With SevenNet-0 (machine-learned potential), we obtain for ordered Sn0.25Ge0.75O2 (C2/m) (-1% biaxial strain in the (001) plane) an energy relative to the unstrained cell of 2.033 meV/atom and a mean in-plane stress, positive in tension of -3.113 GPa. With DFT (PBEsol), we obtain for cubic BaTiO3 (Pm-3m) (-4.5% biaxial strain in the (001) plane) an energy relative to the unstrained cell of 66.09 meV/atom and a mean in-plane stress, positive in tension of -20.36 GPa. With PET-OMAD-S (machine-learned potential), we obtain for KNO3 phase IV (Pnma) (+1% biaxial strain in the (001) plane) an energy relative to the unstrained cell of 0.275 meV/atom and a mean in-plane stress, positive in tension of 0.277 GPa. Calculations on akimotoite (MgO3Si) (-3% biaxial strain in the (0001) plane, other dimensions held) with rigid-ion Morse (force field) yield an energy relative to the unstrained cell of 29.95 meV/atom and a mean in-plane stress, positive in tension of -18.69 GPa. With MACE-MPA-0 (machine-learned potential), we obtain for As2In7P5 (R3m) (-2.4% uniaxial strain along [0001]) an energy relative to the unstrained cell of 4.659 meV/atom and a uniaxial stress, positive in tension of -2.255 GPa. Calculations on BePS4Y3 (P-43m) (-4.5% biaxial strain in the (001) plane, other dimensions held) with DFT (PBE) yield an energy relative to the unstrained cell of 54.27 meV/atom and a mean in-plane stress, positive in tension of -9.218 GPa. Calculations on ordered Hf0.8Zr0.2N (R-3m) (+2% biaxial strain in the (010) plane) with PET-OMAD-S (machine-learned potential) yield an energy relative to the unstrained cell of 13.47 meV/atom and a mean in-plane stress, positive in tension of 9.049 GPa. With DFT (r2SCAN), we obtain for Ir3LaSi2 (P6/mmm) (-3% biaxial strain in the (0001) plane) an energy relative to the unstrained cell of 38.58 meV/atom and a mean in-plane stress, positive in tension of -12.59 GPa. Calculations on a sheet of MgO2Sn (+1.5% uniaxial strain along a shortest lattice vector) with DFT (r2SCAN) yield an energy relative to the unstrained cell of 0.945 meV/atom and a uniaxial stress, positive in tension of 0.545 N/m. Calculations on SnCSi2O8 (C2) (-2.25% biaxial strain in the (001) plane, other dimensions held) with SCAN (remark: doubtful: it includes the strain energy of another functional's geometry) yield an energy relative to the unstrained cell of -4.575 meV/atom. Calculations on In2AlNSb2 (I-4m2) (-2% biaxial strain in the (001) plane) with DFT (PBEsol) (remark: doubtful) yield an energy relative to the unstrained cell of 1.999 meV/atom. Calculations on SSeW (Pm) (-3.6% biaxial strain in the (001) plane, other dimensions held) with PET-MAD-S 1.6+D3(BJ) (machine-learned potential) yield an energy relative to the unstrained cell of 44.39 meV/atom and a mean in-plane stress, positive in tension of -10.60 GPa. With CHGNet 0.3.0 (machine-learned potential), we obtain for AgCsF3 (I4/mcm) (+2.4% biaxial strain in the (001) plane, other dimensions held) an energy relative to the unstrained cell of 1.287 meV/atom and a mean in-plane stress, positive in tension of 0.516 GPa. With DFT-LDA, we obtain for GaIn2PSb2 (Imm2) (+1.8% shear strain between [100] and [001]) an energy relative to the unstrained cell of 1.059 meV/atom and a shear stress of 0.653 GPa. With GFN1-xTB (tight binding), we obtain for rock-salt GaN (Fm-3m) (-4.5% biaxial strain in the (001) plane) an energy relative to the unstrained cell of 37.29 meV/atom and a mean in-plane stress, positive in tension of -13.24 GPa. With DFT (r2SCAN), we obtain for CuAu-ordered Al0.5Ga0.5As (P-4m2) (-0.5% uniaxial strain along [100]) an energy relative to the unstrained cell of 0.217 meV/atom and a uniaxial stress, positive in tension of -0.610 GPa. With DFT (PBEsol), we obtain for a sheet of GaSe (+1.6% biaxial strain in its plane) an energy relative to the unstrained cell of 3.990 meV/atom and a mean in-plane stress, positive in tension of 1.401 N/m. Calculations on WFe (Cmmm) (-3.6% biaxial strain in the (001) plane, other dimensions held) with MACE-MPA-0 (machine-learned potential) yield an energy relative to the unstrained cell of 81.85 meV/atom and a mean in-plane stress, positive in tension of -31.18 GPa. With MACE-MPA-0 (machine-learned potential), we obtain for a sheet of Br3V (+0.5% biaxial strain in its plane) an energy relative to the unstrained cell of 0.246 meV/atom and a mean in-plane stress, positive in tension of 0.165 N/m. Calculations on Pb8S7Se (P2/m) (-0.75% biaxial strain in the (001) plane) with MACE-MPA-0 (machine-learned potential) yield an energy relative to the unstrained cell of 0.646 meV/atom and a mean in-plane stress, positive in tension of -0.501 GPa. With DFT-LDA, we obtain for CuHgSBr (Pmma) (+3% biaxial strain in the (100) plane, other dimensions held) an energy relative to the unstrained cell of 14.70 meV/atom and a mean in-plane stress, positive in tension of 3.304 GPa. Calculations on ordered Si1.5Ge0.5C (Imm2) (-1% biaxial strain in the (001) plane) with DFT (r2SCAN) (remark: doubtful) yield an energy relative to the unstrained cell of 2.376 meV/atom. With SevenNet-0 (machine-learned potential), we obtain for Sr2TiSnO6 (I4/m) (+3% uniaxial strain along [110]) an energy relative to the unstrained cell of 7.190 meV/atom and a uniaxial stress, positive in tension of 5.764 GPa. With Stillinger-Weber (force field), we obtain for CdSeTe5Zn5 (P3m1) (+2.4% biaxial strain in the (11-20) plane) an energy relative to the unstrained cell of 8.615 meV/atom and a mean in-plane stress, positive in tension of 2.035 GPa.